{"formula": "tetragonal Au4Pd3Y", "sg": "I4/mmm", "case": "(100) facet, film thickness 6.1 Å", "xc": "DFT (PBEsol)", "surface energy [J/m²]": 1.40}
{"formula": "Sc3NiZn2", "sg": "P4/mmm", "case": "(110) surface, 4.6 Å film", "xc": "HSE06 hybrid DFT", "work function [eV]": 3.56}